| crystal | symmetry | system | measured | method | remark | result |
|---|---|---|---|---|---|---|
| rhombohedral SnCdPb2Te4 | R3m | - | - | LDA | without LO-TO splitting | highest zone-center phonon frequency 131 cm⁻¹ |
| zincblende gallium(III) antimonide | F-43m | shear strain of +1.2% between the [001] and [110] directions | unstrained GaSb (zinc blende, F-43m): band gap = 0.73 eV (300 K, direct) | HSE06 | - | calculated smallest direct gap 0.752 eV; energy relative to the unstrained cell 0.592 meV/atom; shear stress 0.544 GPa |
| tetragonal Cu3Ru | I4/mmm | - | - | PBEsol | - | resistivity times mean free path, ρλ (mean over directions) 11.13 10⁻¹⁶ Ω m²; resistivity times mean free path, ρλ (in the basal plane) 11.35 10⁻¹⁶ Ω m²; resistivity times mean free path, ρλ (along c) 10.71 10⁻¹⁶ Ω m²; Poisson's ratio (Hill average) 0.346; longitudinal speed of sound in a polycrystal 5.420 km/s; transverse speed of sound in a polycrystal 2.627 km/s |
| rhombohedral CdSrAsI | R-3m | biaxially strained by +2% in the (0001) plane | - | r2SCAN+D3(BJ) | - | energy relative to the unstrained cell 5.657 meV/atom; mean in-plane stress, positive in tension 1.363 GPa |